Computed values

1. Aurivillius-phase strontium bismuth tantalum oxide (Cmc2₁), point defect Ru_Bi: HSE06 dNN(Ru–O) at q = -1 1.99 Å, off-center distance of the Ru dopant, charge state -1 0.45 Å
2. Ni(TMEDA)Cl₂* + AlH₃* → Ni(TMEDA)Cl* + AlH₃Cl* on Al-terminated Ni₂Al₃(101̄1), tmeda: tetramethylethylenediamine: RPBE//rev-vdW-DF2 (remark: this method puts whole depositions too far uphill) reaction energy with each species adsorbed separately -0.73 eV
3. uncovered (110) face of molybdenum, band of the C-H stretch of CH3 bonded to two Mo and Pt (the highest in wavenumber of 3 such; one mode per cell) at the reacting site after the step Pt(MeCp)Me3 → Pt(MeCp)Me2* + Me*, simulation cell of 1.1 nm²: r2SCAN+rVV10 (remark: such values missed their lab check in r2SCAN+rVV10; other bonds also changed, which the equation doesn't show; the product may have lower forms) harmonic frequency ω 3045 cm⁻¹, anharmonic frequency (Morse estimate) 2911 cm⁻¹, harmonic freq. (deuterated, H → D) 2245 cm⁻¹
4. tetragonal zirconium(IV) silicate (I4₁/amd), F_O-Al_Si complex, lowest-energy configuration for each charge state: r2SCAN (remark: the supercell may bias an open shell's anisotropy; not checked against measurements) lowest eigenvalue of the elastic dipole tensor in charge state -1, with the Fermi level at the VBM (positive for lattice expansion) 9.4 eV, second-largest principal value of the elastic dipole tensor Pij at q = -1 with the Fermi level at the valence band edge (positive sign for expansion) 12.1 eV, maximum eigenvalue of the elastic dipole tensor Pij for q = -1 and EF = E_VBM (positive = expansive) 17.6 eV
5. bare, distorted (100) surface of cubic TaN, C atom (bonded to 3 H and In, and to Ta of the surface; one of 2 alike) of intact adsorbed InMe3, surface coverage 0.65 nm⁻²: r2SCAN+rVV10 (remark: the thin slab distorts; the surface is metastable, as it has a lower form; at best metastable, as a reacted form is lower) smallest bond length d(C–H) 1.09 Å, longest C–H bond 1.10 Å, length of the C–In bond 2.23 Å, r(C_ads–Ta_surf) 2.67 Å, vertical offset Δz from the highest non-H atom of the pre-adsorption surface 2.0 Å
6. a (001) superlattice of anatase TiO2 and SnO2, 2 and 1 cation planes in turn, stress-free, space group I41/amd: r2SCAN+rVV10 (remark: not checked against measurements) proportion of the valence band edge derived from oxygen states 0.96, fractional contribution of titanium to the conduction band edge 0.98
7. ordered Hf₀.₅Zr₀.₅O₂ (Pc), point defect Oᵢ, polar orthorhombic phase, Hf and Zr in alternate (001) planes, charge -2, C1 symmetry, local vibrational mode: the only one: PBEsol at r2SCAN's lattice (remark: its lab check passed, but had no case like this; may lie within the host's longitudinal optical band) harmonic frequency ω 781 cm⁻¹
8. fluorinated m-ZrO₂ (001) bearing 7.5 bridge-bonded F per nm², recoil ejection of ZrF2 from the surface, Zr at z_top − 1.14 Å (z_top = highest atom), ZrF₂ kicked as one unit along the outward normal with its shared ligands, bonded to the surface via 4 Zr-O and 2 F-Zr, A = 1.07 nm², T = 0 K, 13.88 eV recoil, single trajectory: r2SCAN molecular dynamics ZrF₂O exit angle relative to the normal as it clears the surface 37 degrees, lateral kinetic energy of ZrF₂O as it clears the surface 0.66 eV, rotation-vibration kinetic energy of the ZrF₂O fragment as it breaks free of the surface 0.56 eV, E_kin of the slab at the instant the ejected ZrF₂O clears the surface 2.40 eV, max atomic displacement (slab atoms, at the time of ZrF₂O escape) 0.69 Å
9. tetragonal strontium titanium trioxide, point defect Cr_Ti, charge state +2: r2SCAN (remark: metastable, as the same atoms form a lower defect) mean Bader charge per atom for 2 Ti atoms lying 3.9 Å from the defect center 2.27 e, Bader effective charge of an individual O atom at a distance of 4.2 Å from the defect center -1.28 e, Bader effective charge of an individual O atom at a distance of 4.3 Å from the defect center -1.28 e, Bader effective charge of an individual O atom at a distance of 4.4 Å from the defect center -1.29 e
10. C (Fd-3m), Ir on C's site, net spin 1 μB at charge 0 and 0 μB at charge -1: HSE06 ΔQ in the one-dimensional configuration coordinate diagram (0/-1) 1.75 amu^½ Å, ΔR_max between charge states 0 and -1 0.12 Å
11. wurtzite GaN with Zn on 8.33% of the cation sites and Si on 8.33% of the cation sites, (0001) film at +2% biaxial strain, one quasi-random Ga40Zn4Si4N48 cell, uniform polarization reversal through the layered hexagonal structure: r2SCAN+rVV10 volume per cation site at the transition state 21.69 Å³, c/a ratio at the saddle point 1.493, theoretical energy band gap (at the transition state) 1.99 eV
12. gaseous SnCl3(NHtBu), name: (tert-butylamido)trichlorotin: binary-encounter-Bethe (BEB) theory on G0W0 levels//ωB97X-D3(BJ) (remark: this method missed its lab check) maximum total EI cross section 27.2 Å²
13. clean Ta(110) single-crystal surface, ordered monolayer of the amine C6H7N (R-NH2 → RNH2*, R = phenyl): optB88-vdW on rev-vdW-DF2 geometries (remark: not checked against measurements; a small difference, which magnifies errors; at one density or more, not every molecule is bonded to the surface; at one density or more, a ring has leant over, and binds through its carbons) differential reaction energy per molecule from 3.72 to 4.35 molecules/nm² (negative = favorable) -1.7 eV, differential reaction energy per molecule from 4.35 to 5.21 molecules/nm² (negative = favorable) 2.5 eV
14. reaction Ir(CH2CHCHCH2)(Cp)* → Ir(CH2CHCCH2)(Cp)* + H* on Ir(111) precovered with 5.6 NH per nm², A = 1.61 nm²: RPBE//rev-vdW-DF2 (remark: the layer has a lower arrangement that the search missed; counts from the reactant's rearranged layer; the top may be too high, as its layer is in a higher form than the reactant's; the search may have missed a lower arrangement of the layer; any barrier to entering the layer is left out) ETS − E(gas-phase reactant) 1.80 eV
15. an extra Mn atom in organosilicate glass (SiCOH) with CH2 as a quarter of its bridges, charge +1, Fermi level at mid-gap, mean over cells' lowest sites: r2SCAN+rVV10 on r2SCAN geometries (remark: not checked against measurements; the glass is a bond-switching model) solution energy with bulk manganese as the reference state 2.40 eV, solution energy (atomic Mn reference) -1.06 eV
16. bond scission in a free AuCl(PF₃) molecule to form AuCl and PF₃: CCSD(T)//ωB97X-D3(BJ) (remark: not checked against measurements) bond dissociation energy D_0 2.37 eV